Calculated properties

H-covered AlN(0001)-2×2 with N adatoms, reaction H* + H* → H2(g) (recombinative desorption) at an adatom and the nearest rest atom (N-H and Al-H), slab area 1.00 nm² per cell by r2SCAN+rVV10 (remark: its k-points omit Γ, so the gap may be too wide) -> calculated thin-slab Eg including surface states prior to reaction 4.34 eV, calculated thin-slab band gap including surface states at the transition state 2.67 eV, calculated post-reaction bandgap of the thin slab with surface states included and any volatile product desorbed 2.23 eV
Ge(111), with one H on each top Ge atom, etch step (*Ge)3GeH + H2O(g) + H2O(g) → (*Ge)3Ge(OH) + H2(g) + H2O(g) (H2O replacing H, with a second H2O as the proton's relay), 1.25 nm² cell by HSE06-D3(BJ)//r2SCAN+rVV10 (remark: its k-points omit Γ, so the gap may be too wide) -> calculated Eg of the thin slab before reaction, surface states included 1.82 eV, highest occupied orbital energy of the initial slab on the absolute vacuum scale -4.88 eV, vacuum-referenced lowest unoccupied eigenvalue of the slab prior to the step -3.06 eV, calculated band gap of the thin slab at the transition state, including surface states 1.78 eV, calculated Eg (thin slab with surface states, after the step, any gaseous product desorbed) 1.82 eV, E_HOMO of the reacted slab (E_vac = 0, any gas product removed) -4.94 eV
Si(100)(2×1) with two F atoms per dimer (one on each Si), etch step (*Si)2(*SiF)SiF + HF(g) → (*Si)(*SiF)SiF2 + *SiH (HF breaking the Si-Si back bond; doped with P; P in place of a subsurface Si, two bonds from the site), supercell cross-section 1.18 nm² by r2SCAN+rVV10 (remark: a state is metallic, and so sensitive to the k-mesh; for very heavy doping, and the dopant's effect is uncertain by about 0.1 eV; its k-points omit Γ, so the gap may be too wide) -> calculated E_gap (thin slab, incl. surface states, products adsorbed) 0.00 eV
OH-functionalized amorphous SiO2 at 4.1 OH/nm², etch step (*O)3SiCl + HCl(g) → (*O)2SiCl2 + *OH (HCl breaking the Si-O back bond), reaction site: Si, initial bonds to O: 1.61, 1.62 and 1.64 Å, to Cl: 2.04 Å, bond broken: 1.64 Å, cell area: 1.45 nm² by HSE06-D3(BJ)//r2SCAN+rVV10 (remark: one patch of a glass that a learned potential made; one site of one small amorphous model; the reference surface relaxed to a lower form; the surface is metastable, as it has a lower form) -> calculated Eg of the thin slab before reaction, surface states included 7.37 eV, highest occupied orbital energy of the initial slab on the absolute vacuum scale -8.89 eV, vacuum-referenced lowest unoccupied eigenvalue of the slab prior to the step -1.52 eV, calculated band gap of the thin slab at the transition state, including surface states 6.30 eV, calculated E_gap (thin slab, incl. surface states, products adsorbed) 7.35 eV
clean Si(001)-2×1, with its top layer of Ge, reaction GaCH3(g) → GaCH3* (adsorption of a growth species), 2.36 nm² cell by HSE06-D3(BJ)//r2SCAN+rVV10 (remark: its k-points omit Γ, so the gap may be too wide) -> calculated gap of the thin slab with its surface states (before adsorption) 1.27 eV, highest occupied level of the slab (before adsorption, relative to vacuum) -5.48 eV, lowest unoccupied level of the slab (before adsorption, relative to vacuum) -4.21 eV, calculated gap of the thin slab with its surface states (with the molecule adsorbed) 1.17 eV, highest occupied level of the slab (with the molecule adsorbed, relative to vacuum) -5.22 eV, lowest unoccupied level of the slab (with the molecule adsorbed, relative to vacuum) -4.05 eV
hydrogen-covered (0001) surface of 4H-SiC, neutral O atom on C's site, slab area 0.98 nm² per cell by HSE06-D3(BJ)//r2SCAN+rVV10 (remark: includes a rearrangement of the surface; its k-points omit Γ, so the gap may be too wide) -> calculated gap of the thin slab with its surface states (with O in the sixth atomic layer) 1.26 eV, highest occupied level of the slab (with O in the sixth atomic layer, relative to vacuum) -4.18 eV, lowest unoccupied level of the slab (with O in the sixth atomic layer, relative to vacuum) -2.92 eV
hydroxylated monoclinic ZrO2(-111), with 4.5 bridging OH per nm², reaction O-H* + WF6 → O-WF5* + HF (first ligand exchange), slab area 1.33 nm² per cell by HSE06-D3(BJ)//r2SCAN+rVV10 (remark: other bonds change too) -> calculated thin-slab band gap including surface states at the transition state 3.65 eV
fluorinated α-Al2O3(1-102), with 8.2 terminal F and 8.2 bridging F per nm², etch step *AlF3 + HF(g) → *AlF3-F + H (on 1 O) (HF splitting its H-F bond), supercell cross-section 1.22 nm² by HSE06-D3(BJ)//r2SCAN+rVV10 (remark: the saddle covers only a later part of the step; the surface is metastable, as it has a lower form) -> calculated band gap of the thin slab at the transition state, including surface states 7.39 eV
clean MgO(100), etch step *Mg + *OH + HF(g) → *Mg-F + H2O(g) (HF turning OH into H2O; once the site has reacted with 1 HF), supercell cross-section 1.41 nm² by r2SCAN+rVV10 -> calculated Eg of the thin slab before reaction, surface states included 4.14 eV, calculated Eg (thin slab with surface states, after the step, any gaseous product desorbed) 4.10 eV
otherwise clean GaN(11-20), reaction H2O(g) + CH3* → OH* + CH4(g) (exchange with a surface group; the molecule's H atom bonds to the surface group's C atom, and the rest of the molecule stays on the surface) at a surface Ga atom, a neighbouring N is H-terminated, 1.14 nm² supercell by HSE06-D3(BJ)//r2SCAN+rVV10 (remark: its k-points omit Γ, so the gap may be too wide; the saddle covers only part of the step) -> calculated thin-slab band gap including surface states at the transition state 3.47 eV
β-Si3N4(0001) with surface group densities of 6.0 nm⁻² for NH2 and 6.0 nm⁻² for NH, etch step (*N)2GeF2 + H2O(g) → (*N)GeF2(OH) + *NH (H2O breaking the Ge-N back bond; once the site has reacted with 1 HF; Ge in place of the reacting Si atom; the site also has a dative bond to *NH2), supercell cross-section 1.50 nm² by HSE06-D3(BJ)//r2SCAN+rVV10 -> calculated Eg of the thin slab before reaction, surface states included 4.49 eV, highest occupied orbital energy of the initial slab on the absolute vacuum scale -5.33 eV, vacuum-referenced lowest unoccupied eigenvalue of the slab prior to the step -0.84 eV, calculated band gap of the thin slab at the transition state, including surface states 4.55 eV, calculated E_gap (thin slab, incl. surface states, products adsorbed) 4.73 eV
bare AlN (11-20) surface, neutral Ge atom on Al's site, slab area 1.07 nm² per cell by HSE06-D3(BJ)//r2SCAN+rVV10 (remark: its k-points omit Γ, so the gap may be too wide; the reference has a trapped carrier, so it depends on that one's depth) -> calculated gap of the thin slab with its surface states (with Ge in the top atomic layer) 2.23 eV, highest occupied level of the slab (with Ge in the top atomic layer, relative to vacuum) -5.21 eV, lowest unoccupied level of the slab (with Ge in the top atomic layer, relative to vacuum) -2.98 eV, calculated gap of the thin slab with its surface states (with Ge in the second atomic layer) 1.29 eV, highest occupied level of the slab (with Ge in the second atomic layer, relative to vacuum) -3.51 eV, lowest unoccupied level of the slab (with Ge in the second atomic layer, relative to vacuum) -2.22 eV
fluorinated β-Ga2O3(010), with 2.9 terminal F and 8.7 bridging F per nm², etch step HCl(g) → Cl (on 1 Ga) + H (on 1 F) (HCl splitting its H-Cl bond, starting over Ga and O), supercell cross-section 1.37 nm² by HSE06-D3(BJ)//r2SCAN+rVV10 (remark: the path only exchanges a proton, and ends with the molecule whole; the surface is metastable, as it has a lower form) -> calculated band gap of the thin slab at the transition state, including surface states 4.36 eV, calculated E_gap (thin slab, incl. surface states, products adsorbed) 3.96 eV
TiO2(101) (anatase, clean surface), etch step ClF3(g) → ClF2 (on 1 O) + F (on 1 Ti) (ClF3 breaking its Cl-F bond), supercell cross-section 1.16 nm² by HSE06-D3(BJ)//r2SCAN+rVV10 -> calculated Eg of the thin slab before reaction, surface states included 4.04 eV, highest occupied orbital energy of the initial slab on the absolute vacuum scale -8.58 eV, vacuum-referenced lowest unoccupied eigenvalue of the slab prior to the step -4.54 eV, calculated E_gap (thin slab, incl. surface states, products adsorbed) 4.01 eV
amorphous Si2N2O with 1.7 NH2, 3.4 OH and 3.4 NH per nm², etch step (*NH)2(*O)SiF + HF(g) + HF(g) → (*NH)(*O)SiF2 + *NH2 + HF(g) (HF breaking the Si-N back bond, with a second HF as the proton's relay), at the Si that starts bonded to F at 1.59, O at 1.64, N at 1.69 and N at 1.71 Å, whose 1.71 Å bond breaks, 1.18 nm² cell by HSE06-D3(BJ)//r2SCAN+rVV10 (remark: its edge-sharing tetrahedra may be unusually reactive; one patch of a glass that a learned potential made; one site of one small amorphous model; the surface is metastable, as it has a lower form) -> calculated Eg (thin slab with surface states, after the step, any gaseous product desorbed) 5.14 eV, E_HOMO of the reacted slab (E_vac = 0, any gas product removed) -6.17 eV, slab LUMO energy vs. vacuum after reaction, with any gas-phase product removed -1.03 eV
hydrogen-covered (0001) surface of 4H-SiC, neutral Ga atom on Si's site, slab area 0.98 nm² per cell by r2SCAN+rVV10 (remark: a state is metallic, and so sensitive to the k-mesh; its k-points omit Γ, so the gap may be too wide) -> calculated gap of the thin slab with its surface states (with Ga in the third atomic layer) 0.02 eV, calculated gap of the thin slab with its surface states (with Ga in the fifth atomic layer) 0.00 eV